[PBEsol] α-quartz SiO₂(0001), geminal silanol density 9.7 nm⁻², band of the Si-O stretch of OH bonded to Si (the lower in wavenumber of 2 such; one mode per cell), cell covering 1.4 square nanometres (remark: such values missed their lab check in r2SCAN+rVV10; less sure, as it couples to atoms that were held): harmonic frequency = 876 cm^-1